Q: What does DFT-r2SCAN give for double perovskite Sr2LuNbO6?
A: The magnetic moment is 0.00 μB/atom.

Task: estimate the DFT-PBEsol result for Nb3Cr3N [Fd-3m, no. 227].
Answer: magnetic moment 0.00 μB/atom

Task: estimate the DFT-r2SCAN result for the (11-20) surface of GaSiO3 [P-31m].
Answer: surface formation energy 1.27 J m⁻²

Q: What does G0W0 with spin-orbit coupling give for CdZn7P8Se8S16 [C2]?
A: The calculated band gap is 3.00 eV.

Q: What does DFT-HSE06 give for pyrochlore Sn2Ta2O7?
A: The calculated band gap is 2.31 eV.

Task: estimate the DFT-r2SCAN result for Ca4Ta2O9 [P-3c1, no. 165].
Answer: E_f -3.33 eV/atom

Q: What does r2SCAN+rVV10 give for Ni2BiSb [P-6m2, no. 187] (without spin polarization)?
A: The cell volume per atom is 17.9 Å^3/atom.

Task: estimate the r2SCAN+U+rVV10 result for TlCu(SO4)(OH) [P21/m, no. 11].
Answer: shear modulus 15 GPa and modulus of elasticity 40 GPa